Q: What does rigid-ion Morse (force field) give for tetragonal lithium oxide in P42/mnm, tetragonal (+3% biaxial strain in the (001) plane, other dimensions held)?
A: The strain energy E_s is 8.784 meV/atom and the mean in-plane stress σ_∥ (positive = tensile) is 4.387 GPa.

Task: estimate the GGA-PBEsol result for orthorhombic Ga1 Li1 S1 Se1 in I212121, orthorhombic (+1.5% biaxial strain in the (001) plane).
Answer: strain energy E_s 1.138 meV/atom and mean in-plane stress σ_∥ (positive = tensile) 0.561 GPa

Task: estimate the WC result for tetragonal Al2 In1 N1 P2 in I-4m2, tetragonal (-4.5% uniaxial strain along [001], other dimensions held).
Answer: strain energy E_s 12.80 meV/atom and uniaxial stress (+ tensile, − compressive) -5.073 GPa

Task: estimate the PET-OMAD-S (machine-learned potential) result for tetragonal Pd1 Ta2 in P4/nmm, tetragonal (+2.25% shear strain between [001] and [100]).
Answer: strain energy E_s 2.162 meV/atom and shear stress σ_s 1.828 GPa

Q: What does PET-OMat-S (machine-learned potential) give for Na2GeBr2Cl2 in Cmmm (+3% uniaxial strain along [010], other dimensions held)?
A: The strain energy E_s is 2.240 meV/atom and the uniaxial stress (+ tensile, − compressive) is 0.836 GPa.

Q: What does r²SCAN give for tetragonal Pt2 Si2 Ti1 Zr1 in P-4m2, tetragonal (-4.5% biaxial strain in the (001) plane, other dimensions held)?
A: The strain energy E_s is 97.93 meV/atom and the mean in-plane stress σ_∥ (positive = tensile) is -21.39 GPa.

Task: estimate the r2SCAN+rVV10 result for monoclinic Al1 B1 N2 in Cm, monoclinic (+1% biaxial strain in the (010) plane).
Answer: strain energy E_s 2.587 meV/atom and mean in-plane stress σ_∥ (positive = tensile) 5.135 GPa

Q: What does PET-MAD-S 1.6 (machine-learned potential) give for cubic Cu3 Li1 Te4 Ti1 in P-43m, cubic (+4.5% biaxial strain in the (111) plane, other dimensions held)?
A: The strain energy E_s is 25.58 meV/atom and the mean in-plane stress σ_∥ (positive = tensile) is 3.343 GPa.

Task: estimate the rSCAN result for wurtzite cadmium sulfide in P63mc, hexagonal (+1% uniaxial strain along [1-100]).
Answer: strain energy E_s 0.383 meV/atom and uniaxial stress (+ tensile, − compressive) 0.500 GPa

Q: What does DFT-LDA give for tetragonal Al5 As3 P2 in I-4m2, tetragonal (+1% biaxial strain in the (110) plane)?
A: The strain energy E_s is 1.596 meV/atom and the mean in-plane stress σ_∥ (positive = tensile) is 1.183 GPa.

Task: estimate the SevenNet-l3i5 (machine-learned potential) result for A15 Ti3Ir (+3.6% biaxial strain in the (001) plane).
Answer: strain energy E_s 19.34 meV/atom and mean in-plane stress σ_∥ (positive = tensile) 5.586 GPa

Q: What does LAK give for trigonal Al2 C2 Sr1 in P-3m1, trigonal (-0.5% biaxial strain in the (0001) plane)?
A: The strain energy E_s is 0.739 meV/atom and the mean in-plane stress σ_∥ (positive = tensile) is -1.553 GPa.

Task: estimate the vdW-DF3-opt1 result for inverse perovskite Ti3InN (-1% biaxial strain in the (001) plane).
Answer: strain energy E_s -0.151 meV/atom and mean in-plane stress σ_∥ (positive = tensile) -0.489 GPa

Task: estimate the vdW-DF2 result for orthorhombic Mg3 O4 Zn1 in Pmmm, orthorhombic (+1.2% biaxial strain in the (001) plane).
Answer: strain energy E_s 2.667 meV/atom and mean in-plane stress σ_∥ (positive = tensile) 3.705 GPa

Task: estimate the r2SCAN+D4 result for tetragonal Ag1 Cl4 Cu3 in I-42m, tetragonal (-1.6% biaxial strain in the (001) plane).
Answer: strain energy E_s 0.615 meV/atom and mean in-plane stress σ_∥ (positive = tensile) -0.297 GPa

Q: What does r²SCAN give for scheelite-type SrMoO4 in I41/a (+1.5% biaxial strain in the (001) plane, other dimensions held)?
A: The strain energy E_s is 3.593 meV/atom and the mean in-plane stress σ_∥ (positive = tensile) is 2.508 GPa.

Task: estimate the r²SCAN result for AlGa3P2Sb2 in C2 (-3% biaxial strain in the (100) plane, other dimensions held).
Answer: strain energy E_s 23.13 meV/atom and mean in-plane stress σ_∥ (positive = tensile) -5.443 GPa

Q: What does optB88-vdW give for hexagonal magnesium nitride in P63/mmc, hexagonal (+3% biaxial strain in the (0001) plane, other dimensions held)?
A: The strain energy E_s is 19.58 meV/atom and the mean in-plane stress σ_∥ (positive = tensile) is 7.339 GPa.

Task: estimate the r2SCAN+D4 result for orthorhombic Cl4 Cs1 K3 in Cmmm, orthorhombic (+4.5% biaxial strain in the (010) plane, other dimensions held).
Answer: strain energy E_s 17.14 meV/atom and mean in-plane stress σ_∥ (positive = tensile) 1.561 GPa

Task: estimate the DFT-LDA result for La2Zn2PSbO2 in P4mm (+3% uniaxial strain along [100], other dimensions held).
Answer: strain energy E_s 8.164 meV/atom and uniaxial stress (+ tensile, − compressive) 4.453 GPa

Task: estimate the rigid-ion Morse (force field) result for tetragonal rutile tin dioxide (+3.6% shear strain between [001] and [110]).
Answer: strain energy E_s 6.075 meV/atom and shear stress σ_s 4.518 GPa

Q: What does GGA-PBEsol give for tetragonal magnesium boron nitride in P4/mmm, tetragonal (+1.6% biaxial strain in the (001) plane)?
A: The strain energy E_s is 4.427 meV/atom and the mean in-plane stress σ_∥ (positive = tensile) is 4.090 GPa.

Q: What does DFT-LDA give for rhombohedral Hg1 Mg1 S2 in R-3m, rhombohedral (-0.5% biaxial strain in the (0001) plane)?
A: The strain energy E_s is 0.364 meV/atom and the mean in-plane stress σ_∥ (positive = tensile) is -0.387 GPa.

Task: estimate the PET-OMat-S (machine-learned potential) result for rhombohedral Al1 O4 Sc1 Zn1 in R3m, rhombohedral (-2.4% uniaxial strain along [0001]).
Answer: strain energy E_s 4.227 meV/atom and uniaxial stress (+ tensile, − compressive) -4.962 GPa

Q: What does HSE give for rhombohedral Ge3 S2 Se2 Sn1 in R3m, rhombohedral (-1.5% biaxial strain in the (0001) plane, other dimensions held) (remark: doubtful: the k-mesh, or the interpolation on it, may be too coarse)?
A: The strain energy E_s is 4.169 meV/atom.

Q: What does DFT-LDA give for monoclinic Bi1 Sb1 Te5 in Cm, monoclinic (-3% uniaxial strain along [010])?
A: The strain energy E_s is 4.459 meV/atom and the uniaxial stress (+ tensile, − compressive) is -1.404 GPa.

Q: What does r2SCAN+SOC give for tetragonal As2 Lu1 O8 Sc1 in I-4m2, tetragonal (+4.5% shear strain between [001] and [100])?
A: The strain energy E_s is 6.056 meV/atom and the shear stress σ_s is 3.564 GPa.

Q: What does r2SCAN+D4 give for rock-salt calcium oxide in Fm-3m, cubic (+3.6% shear strain between [110] and [001])?
A: The strain energy E_s is 4.415 meV/atom and the shear stress σ_s is 2.872 GPa.

Task: estimate the GGA-PBEsol result for w-BN in P63mc (+1.2% uniaxial strain along [1-100]).
Answer: strain energy E_s 2.348 meV/atom and uniaxial stress (+ tensile, − compressive) 10.80 GPa

Task: estimate the r²SCAN result for monoclinic Cd1 Te3 Zn2 in Cc, monoclinic (+1.5% biaxial strain in the (001) plane).
Answer: strain energy E_s 3.949 meV/atom and mean in-plane stress σ_∥ (positive = tensile) 1.346 GPa

Task: estimate the SevenNet-0 (machine-learned potential) result for tetragonal silver zinc phosphate in I-4, tetragonal (-0.8% biaxial strain in the (001) plane).
Answer: strain energy E_s 0.320 meV/atom and mean in-plane stress σ_∥ (positive = tensile) -0.430 GPa

Q: What does r²SCAN give for monoclinic Au1 Cu1 Rb2 Se2 in C2/m, monoclinic (+2% uniaxial strain along [001], other dimensions held)?
A: The strain energy E_s is 1.804 meV/atom and the uniaxial stress (+ tensile, − compressive) is 0.808 GPa.